Simulation summary

Crystal; System; Method; Remark; Result
bare TiN(100); "reaction Ru(tmm)(CO)3 → Ru(tmm)(CO)2* + CO* (Ru(tmm)(CO)3 = tricarbonyl(trimethylenemethane)ruthenium) at a full inhibitor layer of thiophene (bound by thiophene → C4H3S* + ½ H2; 3.9 per nm²), 1.78 nm² cell"; rev-vdW-DF2//r2SCAN+rVV10; "not checked against measurements; from a constrained structure, not a true saddle; its electronic state is in doubt; the top may be a constrained point on the way into the layer"; "E_TS − E(separated reactants) 1.28 eV; E_TS − E_IS, with the adsorbed state as initial state (IS) 1.86 eV; transition-state energy difference between the inhibited and uninhibited surfaces (inhibited − uninhibited, each at its best site) 1.58 eV"
amorphous Al2O3 with 7.2 OH per nm²; "reaction [C5H7O2]* + WCl5 → Cl* + [C5H7O2]WCl4* at a full inhibitor layer of acetylacetone (enol) (bound by Hacac + OH* → C5H7O2* + H2O; 3.6 per nm²), less one molecule per cell,, 1.11 nm² cell"; rev-vdW-DF2//r2SCAN+rVV10; "not checked against measurements; a surface atom is drawn up, over an unknown barrier; from a constrained structure, not a true saddle; one patch of a glass that a learned potential made; the slab has a lower form"; "E_TS − E(separated reactants) -0.59 eV; E_TS − E_IS, with the adsorbed state as initial state (IS) 0.35 eV"
amorphous InGaZnO4 network; reaction In-O + H2O → In-OH + H-O of one molecule with one In-O bond, lowest among the bonds of this kind examined; PBE0-D3(BJ) on r2SCAN+rVV10 geometries; "barely checked against measurements; a learned potential made the glass; probably about 0.2 eV too low, to judge by coupled cluster on molecules; the search is unsure in glasses with a metal; the molecule may have easier ways to react; the attacked bond doesn't fully break"; relative TS energy ΔE_TS (w.r.t. the gas-phase reactant and guest-free glass) -0.08 eV
methylated a-SiO2 slab modeling SiOCH, bearing 2.8 Si-CH3 groups and 1.4 OH groups per nm²; "reaction O-H* + Ru(tmm)(CO)3 → O-Ru(CO)3(tmm·H)* (Ru(tmm)(CO)3 = tricarbonyl(trimethylenemethane)ruthenium) at a full inhibitor layer of butanoic acid (bound by nPrCOOH + OH* → C4H7O2* + H2O; 0.7 per nm²), cell footprint 1.45 nm²"; r2SCAN+rVV10; "not checked against measurements; one patch of a glass that a learned potential made; the slab may have a lower form"; "E_TS − E(separated reactants) 2.03 eV; E_TS − E_IS, with the adsorbed state as initial state (IS) 2.60 eV; transition-state energy difference between the inhibited and uninhibited surfaces (inhibited − uninhibited, each at its best site) 1.58 eV; ΔE_rxn (separated reactants → adsorbed products) 1.08 eV"
amorphous SiO2 network averaging 1/6 OH group per Si atom (model stoichiometry Si36O75H6); reaction Si-OH + NH3 → Si-NH2 + H2O of one molecule with one Si-OH bond, averaged over 3 representative bonds; rev-vdW-DF2 on r2SCAN+rVV10 geometries; "barely checked against measurements; the glass is a bond-switching model; probably about 0.2 eV too low, to judge by coupled cluster on molecules"; "relative TS energy ΔE_TS (w.r.t. the gas-phase reactant and guest-free glass) 1.21 eV; energy barrier relative to the most stable pre-reaction complex at the bond 1.57 eV"
Cu2O(100) with 5.6 bridging OH per nm² (a model of copper's native oxide); "reaction O-[C3H9Si]* + MoCl5 → O-MoCl4* + [C3H9Si]Cl at a full inhibitor layer of (dimethylamino)trimethylsilane (bound by SiMe3(NMe2) + H* → SiC3H9* + C2H7N; 2.8 per nm²), 1.43 nm² cell"; rev-vdW-DF2//r2SCAN+rVV10; "not checked against measurements; an unconfirmed saddle"; E_TS − E(separated reactants) 2.25 eV
bare Ru(0001) slab; "reaction MoO2Cl2 → MoOCl2* + O* at a full inhibitor layer of trimethoxy(propyl)silane (bound by Si(nPr)(OMe)3 → SiC6H15O3* + ½ H2; 1.9 per nm²), cell footprint 1.57 nm²"; optB88-vdW//r2SCAN+rVV10; "not checked against measurements; the inhibitors move aside, over an unknown barrier; the top may be a constrained point on the way into the layer"; "E_TS − E(separated reactants) -0.68 eV; transition-state energy difference between the inhibited and uninhibited surfaces (inhibited − uninhibited, each at its best site) 1.79 eV"
bare Mo(110) slab; "reaction MoO2(acac)2 → MoO(acac)2* + O* (MoO2(acac)2 = bis(acetylacetonato)dioxomolybdenum) at a full inhibitor layer of acetic acid (bound by AcOH → C2H3O* + O* + ½ H2; 3.9 per nm²), cell footprint 1.54 nm²"; rev-vdW-DF2//r2SCAN+rVV10; not checked against measurements; "E_TS − E(separated reactants) -1.80 eV; E_TS − E_IS, with the adsorbed state as initial state (IS) 0.50 eV; transition-state energy difference between the inhibited and uninhibited surfaces (inhibited − uninhibited, each at its best site) 3.90 eV"
amorphous Si3N4 surface with 4.3 NH2 nm⁻² and 4.3 NH nm⁻²; "reaction [C4H10N]H* + Hf(NMe2)4 → [C4H10N]Hf(NMe2)3* + HNMe2 (Hf(NMe2)4 = tetrakis(dimethylamido)hafnium) at a full inhibitor layer of butylamine (bound by BuNH2 → C4H11N*; 1.7 per nm²), less one molecule per cell,, cell footprint 1.16 nm²"; HSE06-D3(BJ)//r2SCAN+rVV10; "not checked against measurements; its edge-sharing tetrahedra may be unusually reactive; one patch of a glass that a learned potential made; the slab has a lower form"; "E_TS − E(separated reactants) -0.66 eV; E_TS − E_IS, with the adsorbed state as initial state (IS) 0.87 eV; ΔE_rxn (separated reactants → adsorbed products) -1.51 eV; reaction energy to the fully separated products, referenced to the separated reactants -0.16 eV"
bare W(110); "reaction HfI4 → HfI3* + I* at a full inhibitor layer of pyridine (bound by pyridine → C5H4N* + ½ H2; 4.7 per nm²), 1.48 nm² cell"; rev-vdW-DF2//r2SCAN+rVV10; "not checked against measurements; from a constrained structure, not a true saddle; the inhibitors move aside, over an unknown barrier"; "E_TS − E(separated reactants) 0.31 eV; E_TS − E_IS, with the adsorbed state as initial state (IS) 0.74 eV; transition-state energy difference between the inhibited and uninhibited surfaces (inhibited − uninhibited, each at its best site) 5.01 eV"
bare Cu(111) slab; "reaction HfCp(NMe2)3 → C11H22HfN3* + H* (by C-H scission; HfCp(NMe2)3 = (cyclopentadienyl)tris(dimethylamido)hafnium) at a full inhibitor layer of ethanol (bound by EtOH → C2H5O* + ½ H2; 4.7 per nm²), less one molecule per cell,, cell footprint 1.48 nm²"; r2SCAN+rVV10; "not checked against measurements; the inhibitors move aside, over an unknown barrier"; "E_TS − E(separated reactants) 0.39 eV; E_TS − E_IS, with the adsorbed state as initial state (IS) 1.27 eV; transition-state energy difference between the inhibited and uninhibited surfaces (inhibited − uninhibited, each at its best site) 1.03 eV; ΔE_rxn (separated reactants → adsorbed products) 0.06 eV"
amorphous HfO2 surface bearing 6.7 OH groups per nm²; "reaction [C5H9O2]* + Hf(NMe2)4 → NMe2* + [C5H9O2]Hf(NMe2)3* (Hf(NMe2)4 = tetrakis(dimethylamido)hafnium) at a full inhibitor layer of pivalic acid (bound by tBuCOOH + OH* → C5H9O2* + H2O; 3.3 per nm²), less one molecule per cell,, cell footprint 1.19 nm²"; HSE06-D3(BJ)//r2SCAN+rVV10; "not checked against measurements; from a constrained structure, not a true saddle; one patch of a glass that a learned potential made"; "E_TS − E(separated reactants) -0.27 eV; E_TS − E_IS, with the adsorbed state as initial state (IS) 0.86 eV"
porous organosilicate glass (SiCOH) with a CH3:Si ratio of 2:3 (Si27C18O45H54 model); reaction Si-O + HBr → Si-Br + H-O of one molecule with one Si-O bond, one bond chosen as representative, 1.62 Å long, coordination 4 O at the attacked Si and 2 Si at the leaving O, angle at that O 141°; PBE0-D3(BJ) on r2SCAN+rVV10 geometries; "barely checked against measurements; the glass is a bond-switching model; probably about 0.2 eV too low, to judge by coupled cluster on molecules"; "relative TS energy ΔE_TS (w.r.t. the gas-phase reactant and guest-free glass) 1.16 eV; energy barrier relative to the most stable pre-reaction complex at the bond 1.53 eV"
OSG (SiCOH) with one methyl group per Si atom (modeled as Si22C22O33H66); reaction Si-CH3 + H2O → Si-OH + CH4 of one molecule with one Si-CH3 bond, a single 1.85 Å bond, picked for its low TS energy, between the attacked Si (bound to 2 O, 2 C) and the leaving C (bound to 3 H, 1 Si, angles to the bond 111°, 111°, 113°); PBE0-D3(BJ) on r2SCAN+rVV10 geometries; "barely checked against measurements; the glass is a bond-switching model; probably about 0.2 eV too low, to judge by coupled cluster on molecules"; "relative TS energy ΔE_TS (w.r.t. the gas-phase reactant and guest-free glass) 1.74 eV; energy barrier relative to the most stable pre-reaction complex at the bond 2.15 eV"
bare Co(0001); "reaction [C5H7O2]* + MoCl5 → Cl* + [C5H7O2]MoCl4* at a full inhibitor layer of acetylacetone (enol) (bound by Hacac → C5H7O2* + ½ H2; 2.7 per nm²), 1.47 nm² cell"; optB88-vdW//r2SCAN+rVV10; "not checked against measurements; from a constrained structure, not a true saddle; the top may be a constrained point on the way into the layer"; E_TS − E(separated reactants) 0.37 eV
hydroxylated monoclinic ZrO2(-111), with 4.5 bridging OH per nm²; "reaction MoCl5 → MoCl4* + Cl* at a full inhibitor layer of acetic acid (bound by AcOH + OH* → C2H3O2* + H2O; 4.5 per nm²), 1.33 nm² cell"; r2SCAN+rVV10; "not checked against measurements; a higher saddle may lie on the way; an unconfirmed saddle; other bonds change too"; "E_TS − E(separated reactants) 0.23 eV; E_TS − E_IS, with the adsorbed state as initial state (IS) 0.93 eV; transition-state energy difference between the inhibited and uninhibited surfaces (inhibited − uninhibited, each at its best site) 3.16 eV"
amorphous HfSiO4 network; reaction Hf-O + NH3 → Hf-NH2 + H-O of one molecule with one Hf-O bond, averaged over 3 representative bonds; r2SCAN on r2SCAN+rVV10 geometries; "barely checked against measurements; a learned potential made the glass; probably about 0.2 eV too low, to judge by coupled cluster on molecules; the search is unsure in glasses with a metal; at some sites the attacked bond doesn't fully break"; relative TS energy ΔE_TS (w.r.t. the gas-phase reactant and guest-free glass) 1.66 eV
amorphous TiO2 surface bearing 4.1 OH groups per nm²; "reaction O-H* + Ru(tmm)(CO)3 → O-Ru(CO)3(tmm·H)* (Ru(tmm)(CO)3 = tricarbonyl(trimethylenemethane)ruthenium) at a full inhibitor layer of acetylacetone (enol) (bound by Hacac + OH* → C5H7O2* + H2O; 2.0 per nm²), cell footprint 1.46 nm²"; HSE06-D3(BJ)//r2SCAN+rVV10; "not checked against measurements; from a constrained structure, not a true saddle; one patch of a glass that a learned potential made"; "E_TS − E(separated reactants) 0.60 eV; E_TS − E_IS, with the adsorbed state as initial state (IS) 1.53 eV; transition-state energy difference between the inhibited and uninhibited surfaces (inhibited − uninhibited, each at its best site) 0.38 eV"
bare C54-TiSi2(001) slab; "reaction Ru(tmm)(CO)3 → Ru(tmm)(CO)2* + CO* (Ru(tmm)(CO)3 = tricarbonyl(trimethylenemethane)ruthenium) at a full inhibitor layer of butanethiol (bound by BuSH → C4H9S* + H*; 5.1 per nm²), cell footprint 1.57 nm²"; r2SCAN+rVV10; "not checked against measurements; a surface atom is drawn up, over an unknown barrier; from a constrained structure, not a true saddle; other bonds change too; the slab has a lower form"; "E_TS − E(separated reactants) 3.50 eV; E_TS − E_IS, with the adsorbed state as initial state (IS) 3.93 eV; transition-state energy difference between the inhibited and uninhibited surfaces (inhibited − uninhibited, each at its best site) 5.89 eV"
amorphous SiBCN with 8% H (modelled as Si28B24N54C8H10); reaction Si-C + H2 → Si-H + H-C of one molecule with one Si-C bond, at one 1.77 Å bond picked for a low transition state and for a low product, with the attacked Si bonded to 2 N and 1 C, and the leaving C to 1 B and 2 Si at angles of 110° and 117° to the bond; r2SCAN+rVV10; "barely checked against measurements; the glass is a bond-switching model; other bonds change too; this glass's gap and easiest reactions may be those of defects; probably about 0.2 eV too low, to judge by coupled cluster on molecules; the attacked bond doesn't fully break"; "relative TS energy ΔE_TS (w.r.t. the gas-phase reactant and guest-free glass) 0.81 eV; energy barrier relative to the most stable pre-reaction complex at the bond 0.95 eV"
hydrogenated amorphous SiCN with 39 atomic percent hydrogen (simulated as Si36N22C28H54); reaction Si-H + H2 → Si-H + H2 of one molecule with one Si-H bond, one 1.46 Å bond chosen for a low-energy final state, first coordination shell 1 H + 3 N around the attacked Si and 1 Si around the leaving H; r2SCAN on r2SCAN+rVV10 geometries; "barely checked against measurements; the glass is a bond-switching model; other bonds change too; probably about 0.2 eV too low, to judge by coupled cluster on molecules"; "relative TS energy ΔE_TS (w.r.t. the gas-phase reactant and guest-free glass) 3.07 eV; energy barrier relative to the most stable pre-reaction complex at the bond 3.00 eV"
dimerized Si(100)-(2×1) surface saturated with one H atom per dimer atom; reaction Si-H* + MoO2Cl2 → Si-Cl* + MoHO2Cl, cell footprint 1.18 nm²; HSE06-D3(BJ)//r2SCAN+rVV10 with a ωB97M-V cluster correction; r2SCAN+rVV10 missed its lab check on barriers; E_TS − E(separated reactants) 0.45 eV